Simulation summary

According to MS2, a neutral Nb antisite on the Y site (Nb_{Y}) in yttrium titanium niobium germanide (Y2TiNbGe2) in P-4m2 (24-atom simulation cell, with respect to the elemental phases) (remark: doubtful: it includes the strain energy of another functional's geometry) has a formation energy of 1.36 eV.
At the r²SCAN+rVV10 level, a neutral F interstitial (F_{i}) in scandium iridium oxide (Sc2IrO6) in P4_2/mnm (36-atom simulation cell, with respect to the elemental phases) shows a formation energy of -0.99 eV.
At the DFT (LDA) level, a neutral N interstitial (N_{i}) in intermetallic AuCu14Zn in Amm2 (48-atom simulation cell, with respect to the elemental phases) (remark: doubtful: it includes the strain energy of another functional's geometry) shows a formation energy of 0.34 eV.
According to rMS-RPBEl, a neutral As-on-Sb antisite (site 2 of 5) in In6AsSb5 in P4mm (24-atom cell, from the pure elements) (remark: doubtful: it includes the strain energy of another functional's geometry) has a formation energy of 0.08 eV.
At the DFT-HSE06 level, a neutral Al vacancy (V_{Al}) (site 7 of 7) in Al7P6As in R3m (56-atom simulation cell, with respect to the elemental phases) (remark: doubtful: it includes the strain energy of another functional's geometry) shows a formation energy of 5.66 eV.
According to BEEF-vdW, a neutral S vacancy (V_{S}) (site 1 of 7) in NbW3S7Te in P3m1 (36-atom simulation cell, with respect to the elemental phases) (remark: doubtful: it includes the strain energy of another functional's geometry) has a formation energy of 3.27 eV.
According to PET-OMat-S (machine-learned potential), a neutral Ge vacancy (V_{Ge}) (site 6 of 6) in Ge6STe5 in P1 (24-atom simulation cell, with respect to the elemental phases) has a formation energy of 0.34 eV.
At the r²SCAN+D3(BJ)-ATM level, a neutral Zn vacancy (V_{Zn}) (site 1 of 3) in magnesium zinc oxide (MgZn6O7) in Imm2 (28-atom simulation cell, with respect to the elemental phases) shows a formation energy of 6.30 eV.